Calculated properties

Ca diffusion within the Σ5 symmetric tilt grain boundary with (210) boundary plane and [001] tilt axis in fcc Rh
functional: PBEsol
remark: the same calculation in r2SCAN missed its lab check
segregation energy from the Rh lattice interior, most stable bulk site as reference (negative = stable segregation): -1.93 eV